Calculated properties

Formula	Symmetry	System	Method	Result
TiSi2-type RuAl2	-	Ti-for-Ru substitution (TiRu), 1 in 8	PBEsol+DMFT	largest local d moment surviving at long times in the paramagnet 0.916 Bohr magnetons; maximum equal-time d-shell moment 1.832 Bohr magnetons
FeAsSb	P2/m	-	PBEsol+DMFT	largest local d moment surviving at long times in the paramagnet 0.678 Bohr magnetons; maximum equal-time d-shell moment 1.769 Bohr magnetons; quasiparticle mass renormalization 1.806
AgCuTl2Cl6	No. 139	Ga-for-Tl substitution (GaTl), 1 in 8	PBEsol+DMFT	largest local d moment surviving at long times in the paramagnet 0.010 Bohr magnetons; maximum equal-time d-shell moment 0.322 Bohr magnetons
Ti4AlN3	P63/mmc	-	PBEsol+DMFT	largest local d moment surviving at long times in the paramagnet 0.070 Bohr magnetons; maximum equal-time d-shell moment 1.537 Bohr magnetons
BaCaCo5Ge4	No. 8	-	PBEsol+DMFT	largest local d moment surviving at long times in the paramagnet 0.550 Bohr magnetons; maximum equal-time d-shell moment 1.491 Bohr magnetons; quasiparticle mass renormalization 1.558
Mg3Ni2Ga	No. 227	neutral C in an interstitial position (C_{i}), 24-atom cell	PBEsol+DMFT	largest local d moment surviving at long times in the paramagnet 0.047 Bohr magnetons; maximum equal-time d-shell moment 0.927 Bohr magnetons
ScIn2CrS6	No. 146	neutral Sc on the In site (ScIn) (site 1 of 2), 40-atom cell	PBEsol+DMFT	largest local d moment surviving at long times in the paramagnet 3.106 Bohr magnetons; maximum equal-time d-shell moment 3.312 Bohr magnetons
Y2MnPt3Al4	C222	-	PBEsol+DMFT	largest local d moment surviving at long times in the paramagnet 3.246 Bohr magnetons; maximum equal-time d-shell moment 3.452 Bohr magnetons